First-principles data

## hexagonal boron nitride (space group #194), diffusion of N-site P via N vacancies, hexagonal, 1+ charge state
r²SCAN results
migration energy barrier E$_m$ parallel to the (0 0 1) plane: 5.20 eV
highest solute-jump saddle-point energy E$_{sp}$: 4.69 eV
upper bound to the energy barrier for migration in three dimensions: 6.31 eV